First-principles data

compound & symmetry & system & method & remark & highest zone-center phonon [cm-1] \\
\hline
B4N2PAs & P3m1 & - & PET-MAD-S 1.6 (machine-learned potential) & without LO-TO splitting & 1007 \\
cubic Mn2CoGe & F-43m & (001) plane strained biaxially by -3% & HSE & doubtful: the run may have ended in a false, metastable or unconverged electronic or spin state; without LO-TO splitting & 279 \\